First-principles data

At the GGA-PBEsol level, GaInO3 (space group No. 140) (P = 7.5 GPa) shows an a-axis length of 5.325 Å, a length of lattice vector c of 7.314 Å, a crystallographic density Dx of 7.449 g/cm³, an average distance from each atom to its closest neighbor of 1.969 Å, a shortest In nearest-neighbour distance of 2.219 Å and a d_max from In to its first coordination shell of 2.219 Å.
According to PBE+D3(BJ), CdSiO3 (space group No. 12) (using the HgSiO3 cell parameters) has a conduction-band effective mass of 0.34 m_e.